First-principles data

compound  space group  case  method  indium-115 quadrupole coupling constant eQV_zz/h [MHz]  asymmetry of the EFG tensor  Voronoi atomic spin population ρ [electrons]  s-orbital spin population in the atom's PAW sphere [electrons]  l = 1 component of the spin population in the atom's PAW sphere [electrons]
bixbyite In2O3  Ia-3  Mo on In's site next to interstitial F, charge +1, spin 1/2, on the In site with 6 O at a mean 2.19 Å, about C1 symmetry, nucleus: In with 6 O at 2.12 to 2.25 Å, 3.37 Å from the atom with the most spin  DFT-HSE06  130  0.58  0.005  0.004  0.002